Simulation summary

B2GP-PLYP-D3(BJ)//ωB97X-D3(BJ) run on the gas-phase dissociative ionization e⁻ + AlBrI2 → AlBrI + I⁺ + 2 e⁻ (remark: not checked against measurements) finished: thermochemical threshold energy at 0 K = 13.61 eV
B2GP-PLYP-D3(BJ)//ωB97X-D3(BJ) run on CH3CHCl + H⁻ channel of DEA to gaseous C2H5Cl, parent molecule: chloroethane (remark: not checked against measurements) finished: thermochemical threshold energy at 0 K = 3.52 eV
CCSD(T)//ωB97X-D3(BJ) run on dissociative electron ionisation of an isolated TiH2Cl molecule into TiHCl⁺, atomic hydrogen and 2 outgoing electrons (remark: not checked against measurements) finished: thermochemical threshold energy at 0 K = 10.40 eV
B2GP-PLYP-D3(BJ)//ωB97X-D3(BJ) run on gas-phase dissociative ionization e⁻ + TaF5(py) → TaF4(py)⁺ + F + 2 e⁻, py: pyridine (remark: not checked against measurements) finished: thermochemical threshold energy at 0 K = 12.30 eV